Calculated properties

crystal, symmetry, method, result
Hf4MnRu5 intermetallic, #123, r2SCAN, 5d-projected electron count per Hf site in the occupied bands 2.9; Hf 5d-band center vs. EF (occupied states) -2.81 eV; 3d-projected electron count per Mn site in the occupied bands 5.4; Mn 3d-band center vs. EF (occupied states) -2.74 eV; 4d-projected electron count per Ru site in the occupied bands 7.4; Ru 4d-band center vs. EF (occupied states) -2.48 eV
niobium silicide Nb2Si, #62, r2SCAN, CIELAB lightness L* 79; CIE 1976 a* coordinate 0.00; color parameter b* 3; CIELAB chroma C* 3
La2NiIr, P21/m, r2SCAN, "plasma frequency ωp 4.11 eV; vF,rms 5.30 ×10⁵ m/s; interconnect figure of merit ρλ 16.0 ×10⁻¹⁶ Ω m²; lowest plasma frequency ωp 3.31 eV; maximum Drude plasma frequency 4.52 eV; figure of merit ρλ along the optimal transport axis 13.6 ×10⁻¹⁶ Ω m²"
rhodium tin telluride Rh3SnTe5, #10, r2SCAN, density of states at the Fermi level with spin-orbit coupling 0.38 per eV per atom
La2Pd4GaSb3, P-4m2, r2SCAN, EFG Vzz (La) -3.25 ×10²¹ V/m²; La quadrupolar asymmetry parameter ηQ 0.72; magnitude of the La quadrupole coupling constant 16.2 MHz; highest ν_NQR(La) 3.28 MHz; EFG Vzz (Ga) -6.39 ×10²¹ V/m²; Ga quadrupolar asymmetry parameter ηQ 0.00
CoFe2V3(PO4)6, P1, r2SCAN+U, me* 32.00 mₑ
Ti2Pt2Cu intermetallic, #127, r2SCAN, volume per atom 15.9 A^3/atom
CaMgNi2Ge2, P-3m1, r2SCAN, mean Bader effective charge QB of Ca 1.41 e; mean Bader effective charge QB of Mg 1.61 e; mean Bader effective charge QB of Ni -0.67 e; mean Bader effective charge QB of Ge -0.84 e
La6AgSn, I4/mmm, r2SCAN, elastic modulus c11 64.2 GPa; elastic modulus c12 23.8 GPa; elastic modulus c13 30.6 GPa; elastic modulus c33 51.9 GPa; elastic modulus c44 20.0 GPa; elastic modulus c66 13.2 GPa
sodium thallium mercury fluoride NaTlHgF6, #102, HSE06, theoretical direct gap Eg^dir 3.77 eV; theoretical band gap in the presence of spin-orbit coupling 3.37 eV; theoretical min. direct gap (incl. SOC) 3.62 eV
C15H17AuBrN5, #2, r2SCAN+rVV10, mean Bader effective charge QB of Au 0.18 e; mean Bader effective charge QB of C 0.38 e; mean Bader effective charge QB of N -1.33 e; mean Bader effective charge QB of H 0.09 e; mean Bader effective charge QB of Br -0.78 e
KCe2Cl6, C2/c, r2SCAN+U, density of states effective mass for electrons 14 mₑ; effective density of states in the conduction band at 300 K 1.3e+21 cm⁻³; E(next same-spin CB) − E(lowest CB) 0.10 eV; mh* 23 mₑ; valence band DOS mass 14 mₑ; 300 K effective density of valence-band states NV 1.3e+21 cm⁻³
Pd2Au5Al intermetallic, #55, r2SCAN, 4d-projected electron count per Pd site in the occupied bands 9.4; Pd 4d-band center vs. EF (occupied states) -2.85 eV; 5d-projected electron count per Au site in the occupied bands 9.7; Au 5d-band center vs. EF (occupied states) -4.49 eV; 3p-projected electron count per Al site in the occupied bands 2.2; Al 3p-band center vs. EF (occupied states) -4.47 eV
TaRu3Al2 intermetallic, #123, r2SCAN, EFG Vzz (Ta) 6.12 ×10²¹ V/m²; Ta quadrupolar asymmetry parameter ηQ 0.00; magnitude of the Ta quadrupole coupling constant 469 MHz; highest ν_NQR(Ta) 101 MHz; EFG Vzz (Al) -0.29 ×10²¹ V/m²; Al quadrupolar asymmetry parameter ηQ 0.00
LaCu2Zn9, I41/amd, r2SCAN, ε2^inter(0.5 eV) 73; ε2^inter(0.75 eV) 52; ε2^inter(1 eV) 50; ε2^inter(1.25 eV) 47; ε2^inter(1.5 eV) 41; ε2^inter(2 eV) 31
barium lutetium silver selenide BaLuAgSe3, #63, r2SCAN+rVV10, EFG Vzz (Ag) -2.30 ×10²¹ V/m²; Ag quadrupolar asymmetry parameter ηQ 0.96; EFG Vzz (Ba) 0.44 ×10²¹ V/m²; Ba quadrupolar asymmetry parameter ηQ 0.87; magnitude of the Ba quadrupole coupling constant 2.53 MHz; highest ν_NQR(Ba) 1.42 MHz
Ca2Rh4Ga3Ge, P-4m2, r2SCAN, absorption cross section per unit volume of a small sphere in water from 400 to 700 nm 22 μm²/μm³; absorption cross section per unit volume of a small sphere in water from 700 to 1350 nm 5.3 μm²/μm³
titanium manganese arsenide TiMnAs2, #164, r2SCAN, average atomic basin volume of titanium from Bader analysis 10.4 Å^3; average atomic basin volume of manganese from Bader analysis 11.5 Å^3; average atomic basin volume of arsenic from Bader analysis 23.9 Å^3
barium platinum germanide BaPt2Ge2, #12, r2SCAN, CIELAB lightness L* 74; CIE 1976 a* coordinate -3; color parameter b* 8; CIELAB chroma C* 9
TiCoIrIn, F-43m, r2SCAN, fractional change in magnetic moment per fractional change in volume 0.99; bulk modulus B 186 GPa
VCr14Fe intermetallic, #65, r2SCAN, shortest Cr–Cr bond length 2.55 Å; Cr–Fe nearest-neighbor distance 2.56 Å; V–Cr nearest-neighbor distance 2.56 Å
Y6Mg5Al intermetallic, #65, r2SCAN, ρλ figure of merit along the worst transport axis 21.3 ×10⁻¹⁶ Ω m²
Cu2Au5Zn5, C2/m, r2SCAN, average interband dielectric loss factor ε″ over the 800–2500 nm band 32
platinum indium antimonide Pt3InSb2, #63, r2SCAN, volume per atom 20.5 A^3/atom
niobium ruthenium germanide NbRuGe, #189, r2SCAN, absorption cross section per unit volume of a small sphere in water from 400 to 700 nm 9.9 μm²/μm³; absorption cross section per unit volume of a small sphere in water from 700 to 1350 nm 3.7 μm²/μm³
Ta4BP, #124, r2SCAN, real relative permittivity (n² − k²) at 633 nm 2.4; imaginary part of the dielectric function at 633 nm 25
Y2Fe6Co6P7, P-6, r2SCAN, fractional change in magnetic moment per fractional change in volume 3.75; bulk modulus B 171 GPa
lithium calcium hafnium fluoride Li2CaHfF8, #82, r2SCAN shifted to the HSE06 gap, refractive index n (λ → ∞) 1.48; ε∞ 2.21; RI at 589 nm 1.49; Δn(λ → ∞) 0.008; optical birefringence at 589 nm 0.009; Abbe number Vd 110
MgZr2Al3 intermetallic, #166, r2SCAN, ε2^inter(3 eV) 18; ε2^inter(5 eV) 12
iron gallium iridium oxide FeGaIrO6, #163, HSE06, theoretical direct gap Eg^dir 1.24 eV
La3CBi, #65, r2SCAN+rVV10, E_form -0.66 eV/atom
PtInTeO6, #102, r2SCAN, Te–O nearest-neighbor distance 2.01 Å; Pt–O nearest-neighbor distance 2.02 Å; In–O nearest-neighbor distance 2.13 Å